First-principles data

rhombohedral Al4C3 (space group R-3m), +1.6% isotropic strain within the (0001) plane by PBE+D3 -> hole eff. mass (directional harmonic avg.) 0.764 m₀, strain energy 7.682 meV/atom, mean in-plane stress (negative in compression) 6.525 GPa
ZrSrO3 (space group Pnma) by PBE (remark: doubtful) -> hole eff. mass (directional harmonic avg.) 3.229 m₀